Simulation summary

## the aqueous cleavage of the Ge-H bond of Ge(GeH3)3-H (a cluster model of germanium) by OH⁻, 3 further explicit waters, etchant at 1 mol/L, direct path with no adduct
LC-ωPBE-D3(BJ)/SMD//B3LYP-D4 results
remark: this method missed its lab check
G(reactant complex) − G(separated reactants) at 25 °C: 28.4 kJ mol⁻¹
ΔG of the intermediate vs. separated reactants (bond broken, new group bound to the center, 25 °C): 124.4 kJ mol⁻¹
relative Gibbs energy of TS2 (hydrogen transfer, 25 °C, separated reactants as zero): 132.9 kJ mol⁻¹
ΔG of the product complex vs. separated reactants (25 °C): 25.9 kJ mol⁻¹

## V_O plus 2 N replacing 2 neighboring O, near the a-HfO2/a-InGa3Zn2O8 heterointerface, in the amorphous InGa3Zn2O8, 0.7 Å away from interface 1
HSE06 results
remark: one site in one model; the glass itself may hold the carrier; the defect moves or rebonds away from this site; includes a wider rearrangement of the stack; this method missed its lab check
Fermi level above the amorphous InGa3Zn2O8 VBM at which charge states +3 and +2 have equal formation energy: 2.27 eV
Fermi level above the amorphous InGa3Zn2O8 VBM at which charge states +3 and 0 have equal formation energy: 2.27 eV
Fermi level above the amorphous InGa3Zn2O8 VBM at which charge states +2 and 0 have equal formation energy: 2.28 eV

## wurtzite-type ZnO containing Ga at 4.17% of cation sites and charge-balancing cation vacancies at 2.08% of cation sites, fully relaxed, single Zn45Ga2O48 SQS, single domain
GGA-PBEsol results
remark: not checked against measurements
piezoelectric tensor element e33: 1.21 C m⁻²
piezoelectric tensor element e31: -0.72 C m⁻²
piezoelectric tensor element e15: -0.47 C m⁻²
e31,eff of a substrate-clamped thin film: -1.33 C m⁻²

## hexagonal TaSi2 (P6_222), Pt_Si center, chemical potentials bounded by the elemental phases or spontaneous vacancy formation, competing compounds not considered
RPBE on r2SCAN geometries results
remark: not checked against measurements
solution energy of Pt under Ta-rich conditions, relative to bulk Pt: -0.34 eV
solution energy of Pt under Si-rich conditions, relative to bulk Pt: 0.33 eV

## isolated Re⁰–Hg⁰ atom pair, unrestricted formalism, lowest electronic state obtained
scalar-relativistic r2SCAN results
number of unpaired electrons (nα − nβ) at r = 2.8 Å: 5

## a Ga dangling bond (backed by two As and one O) near the interface of Al2O3 on Ga-terminated GaAs(001), 0.8 Å into the GaAs from interface 1, the upper cation-terminated (001) face of GaAs against Al2O3, total charge 0, reaction: Ga-H + H′2 → Ga-H′ + HH′
HSE06 results
remark: one path at one site in one model; a doubtful saddle; no saddle lies above both ends; not checked against measurements
reverse energy barrier: 0.95 eV

## W at the Σ5 symmetric tilt grain boundary on the (210) plane with [001] tilt axis in fcc Cu, substitutional at the most open Cu site, one solute per 0.86 nm²
r²SCAN results
remark: this method missed its lab check
E_seg relative to a substitutional site in bulk Cu (negative if bound): -0.32 eV

## gas-phase abstraction from TiI4 by CH3 to form TiI3 and CH3I
ωB97M-V//ωB97X-D3(BJ) results
remark: this method missed its lab check on transition metals' reaction enthalpies
ΔrH(298 K): -42.2 kJ mol⁻¹
ΔGr at 1 bar and 100 °C: -53.7 kJ mol⁻¹
ΔGr at 1 bar and 200 °C: -57.0 kJ mol⁻¹
ΔGr at 1 bar and 300 °C: -60.2 kJ mol⁻¹
ΔGr at 1 bar and 400 °C: -63.2 kJ mol⁻¹

## the aqueous cleavage of the Si-C bond of Si(OH)3-CH2SiH3 (a cluster model of SiC or SiCO) by acid hydrolysis with H3O⁺, 3 further explicit waters, etchant at 1 mol/L, dissociative path
DLPNO-CCSD(T)/CBS//B3LYP-D4 plus ωB97M-V/SMD solvation results
remark: this method missed its lab check; probably too high, as the hydronium must stay beside the bond
Gibbs free energy barrier at 25 °C (largest rise from the reactants or any preceding minimum): 170.7 kJ mol⁻¹
log₁₀(k_TST/s⁻¹) per bond (25 °C, [etchant] = 1 M): -17.1

## α-GeTe (R3m), N_i center
DD-RSH-CAM results
closest nitrogen–germanium distance, charge state -1: 1.90 Å
closest nitrogen–germanium distance, charge state -3: 1.96 Å

## acetic acid adsorbed on amorphous SiO2 with 4.1 OH per nm², coverage 0.69 per nm², intact
rev-vdW-DF2//r2SCAN+rVV10 results
remark: the same calculation in r2SCAN+rVV10 missed its lab check; one small patch, and a learned potential made the glass; the surface is metastable, as it has a lower form
adsorption energy (negative if bound): -1.05 eV

## orthorhombic TiSi2 (Fddd), Ti_Si center, cell axes in order of increasing length a, b, c
RPBE + dilute-defect thermodynamics with r2SCAN vibrations results
remark: not checked against measurements
log10 ceq (per lattice site) at 400 °C, stoichiometric composition: -15.9
lg cd at thermal equilibrium, 400 °C, +0.2 at.% Si off stoichiometry, cd per lattice site: -31.0
lg cd at thermal equilibrium, 400 °C, +0.2 at.% Ti off stoichiometry, cd per lattice site: -2.7

## monoclinic HfO2, Ag_i center, total spin moment of 1 μB in the +2 charge state and 0 μB in the +1 charge state
HSE06 results
remark: one vibration describes it poorly; such values missed their lab check
Huang–Rhys factor in charge state +2, starting from the geometry of charge state +1: 86
effective vibrational energy ħΩ of the charge +2 state along the +2/+1 configuration coordinate: 13 meV
Huang–Rhys factor in charge state +1, starting from the geometry of charge state +2: 82
effective vibrational energy ħΩ of the charge +1 state along the +2/+1 configuration coordinate: 15 meV
PL FWHM (0 K, electron capture, initial charge +2): 0.40 eV

## SiPh(OMe)3 adsorbed on Si(100)-(2×1), with one OH and one H on each dimer, and every OH on the same side of the row, intact molecule, surface coverage 0.42 nm^-2
r2SCAN+rVV10 results
minimum H-bond length, surface O-H···O (H···acceptor distance): 1.73 Å
largest change in C-O bond length on adsorption: 0.019 Å
largest change in Si-O bond length on adsorption: 0.013 Å

## melt-quenched amorphous InGaZnO4 (quench rate 3 K/ps), O atom (of those within 4 Å) whose 1s level changes most at an O vacancy (charge +2)
HSE06 on r2SCAN geometries results
remark: such values missed their lab check; a learned potential made the glass; some sites aren't minima in HSE06; some sites include a lasting rearrangement of the glass
size of the quadrupole coupling C_Q of ¹⁷O (mean over the 3 sites where it's bonded to 1 In, 2 Ga and 1 Zn): 3.93 MHz
size of the quadrupole coupling C_Q of ¹⁷O (mean over the 3 sites where it's bonded to 1 In, 1 Ga and 1 Zn): 4.53 MHz
size of the quadrupole coupling C_Q of ¹⁷O (mean over the 3 sites where it's bonded to 1 In, 1 Ga and 2 Zn): 2.66 MHz

## bare NiSi(010), in the setting Pnma, whose b is the shortest axis, S atom (in CH3S; bonded to C, and to 2 Si of the surface) of reacted MeSH (split into CH3S (on Si) and H (on Si)), coverage 0.89 per nm²
PBEsol ΔSCF on r2SCAN+rVV10 geometries results
remark: not checked against measurements; the thin slab distorts; the surface is metastable, as it has a lower form; other products may be lower
core-level S 2p3/2 binding-energy shift (relative to S bonded to H and C in gaseous MeSH, after adding the adsorbate-free surface's work function): -1.87 eV

## amorphous Ga-Zn-O with Ga:Zn = 1:1, O atom (bonded to 1 Ga and 3 Zn at 1.90 to 2.22 Å), pristine structure from quench run 1
HSE06 on r2SCAN geometries results
remark: such values missed their lab check; a learned potential made the glass
electric quadrupole coupling constant C_Q of the O-17 nucleus: -3.45 MHz

## bare Mo(110), reaction HfCp(NMe2)3 → C11H22HfN3* + H* (by C-H scission; HfCp(NMe2)3 = (cyclopentadienyl)tris(dimethylamido)hafnium), 1.12 nm² cell
RPBE//r2SCAN+rVV10 results
remark: r2SCAN+rVV10 missed its lab check on barriers; crowded by its periodic images
activation energy from the adsorbed state: 0.47 eV
ETS relative to the separated reactants: 0.84 eV

## GaN, As_N-B_Ga associate, most stable configuration of each charge state
DD-r2SCAN results
remark: not checked against measurements
lowest principal elastic dipole moment at charge +1 and EF = Ev (positive sign: defect expands the lattice): 4.6 eV
intermediate principal value of the elastic dipole tensor (positive = expansive) for charge state +1, Fermi level at the VBM: 6.2 eV
elastic dipole tensor, max. principal value (q = +1, EF at VBM, > 0 for expansion): 9.1 eV

## cleavage of the AlH2(OH2)–H bond in gas-phase AlH3(OH2)
B2GP-PLYP-D3(BJ)//ωB97X-D3(BJ) results
remark: not checked against measurements
dissociation energy at 0 K: 3.66 eV

## gaseous IrS, name: iridium monosulfide
binary-encounter-Bethe (BEB) theory on Hartree-Fock orbitals with an ωB97M-V threshold results
remark: not checked against measurements; Hartree-Fock's electronic state may differ from DFT's
Maxwellian electron-impact ionization rate coefficient at Te = 2 eV: 5e-16 m³/s
Maxwellian electron-impact ionization rate coefficient at Te = 3 eV: 3.4e-15 m³/s
Maxwellian electron-impact ionization rate coefficient at Te = 5 eV: 1.9e-14 m³/s
Maxwellian electron-impact ionization rate coefficient at Te = 10 eV: 8.2e-14 m³/s

## substitutional Mo at the Ni site 4.2 Å below the Al/Ni-terminated NiAl(110) surface
rev-vdW-DF2 results
remark: this method missed its lab check on pure metals
E_f(Mo_Ni) vs. solid Mo and FM bulk Ni: 1.75 eV

## conversion of aqueous [Ni(H2O)6]²⁺ to [Ni(C7H5N2)(H2O)5]⁺ by uptake of C7H5N2⁻ and loss of H2O, ligand, in any protonation state: benzimidazole
r2SCAN-D4/SMD//B3LYP-D4 with 12 explicit outer waters results
remark: the same calculation in ωB97M-V/SMD missed its lab check; the method's mean absolute error on like measurements is 1.9 log units
log10 of the complex formation constant at 25 °C: 9.1

## wurtzite AlN (P63mc), interstitial Au
HSE06 results
remark: a lower state may be missing; spin-orbit coupling matters here, and is left out; less sure for a partly filled d or f shell; a charge may not be stable; the host's gap may be too narrow; this method missed its lab check
charge-state transition level (2+/1+) referenced to the VBM: 0.18 eV
charge-state transition level (2+/1+) under the CBM: 5.41 eV

## La on Al's site in a stack of amorphous Al2O3 between TiN(001) electrodes with 5.2 more O per nm², 3.6 Å from the electrode's outer plane at interface 1, in the amorphous Al2O3, at a site bonded to 1 N + 5 O, 8.6×10¹³ per cm²
GGA-PBEsol results
remark: one site in one model; the defect moves or rebonds away from this site
defect-to-electrode electron transfer (Bader charge analysis): -0.16
Bader charge on La: 2.14 e

## the reaction Co(CH2CHCH)(CO)3* → Co(CO)3* + CH2CHCH* on Co(0001)
harmonic transition-state theory on optB88-vdW//rev-vdW-DF2 results
remark: the same calculation in rev-vdW-DF2 missed its lab check on barriers; a ligand is bound by another atom than usual; the saddle is mainly another motion than the bond's breaking
log10 of the reverse reaction rate per site in s⁻¹ at unit coverages and 300 °C: 9.7

## Co_i in amorphous SiO2, EF − E_VBM = Eg/2
HSE06 on r2SCAN geometries results
remark: not checked against measurements; a learned potential made the glass
ground-state charge state: 1 e

## cubic Ir (Fm-3m), Cl–vacancy complex, equilibrium vacancies, 1 bar HCl + 1 bar H2, compound formation excluded
r²SCAN results
remark: not checked against measurements
log10 of the equilibrium concentration of dissolved Cl in atoms per host atom at 100 °C: -76.5
log10 of the equilibrium concentration of dissolved Cl in atoms per host atom at 400 °C: -44.1
log10 of the equilibrium concentration of dissolved Cl in atoms per host atom at 800 °C: -29.0

## wurtzite-type GaN with scandium substituted on 50% of the cation sites, (0001) film, +3% epitaxial strain, one Ga24Sc24N48 SQS supercell, single-domain state
r²SCAN results
remark: the same calculation in r2SCAN+rVV10 missed its lab check
piezoelectric modulus d33,f of a laterally clamped film along the surface normal: 32.93 pm/V

## the gas-phase protolysis TaI5 + N2H4 → Ta(NH2NH)I4 + HI
ωB97M-V//ωB97X-D3(BJ) results
remark: this method missed its lab check on transition metals' reaction enthalpies
ΔrH(298 K): -49.4 kJ mol⁻¹
ΔGr at 1 bar and 100 °C: -47.3 kJ mol⁻¹
ΔGr at 1 bar and 200 °C: -47.1 kJ mol⁻¹
ΔGr at 1 bar and 300 °C: -47.1 kJ mol⁻¹
ΔGr at 1 bar and 400 °C: -47.3 kJ mol⁻¹

## hexagonal Laves phase HfAl2, r2SCAN-optimized geometry
r2SCAN + SOC + Boltzmann transport with a constant relaxation time results
remark: the same calculation in r2SCAN missed its lab check on Hall coefficients for a constant mean free path; a component's sign depends on the scattering that is assumed
ordinary Hall coefficient R0 at 295 K in a weak field parallel to a (negative for electron-like carriers): 24.1 ×10⁻¹⁰ m³/C
ordinary Hall resistivity per unit field ρH/B at 295 K for weak B along c (negative for electron-like conduction): 2.14 ×10⁻¹⁰ m³/C
ordinary Hall effect (OHE) coefficient averaged over orientations at 295 K (weak field, negative for electrons): 16.8 ×10⁻¹⁰ m³/C

## α-Al2O3, Si_Al-H_i associate, charge 0, atom: O with 3 Al at 1.74 to 1.82 Å and 1 O at 2.27 Å, 1.8 Å from the defect
HSE06 ΔSCF on r2SCAN geometries results
remark: such values missed their lab check
change in oxygen 1s binding energy from its perfect-crystal value: -1.75 eV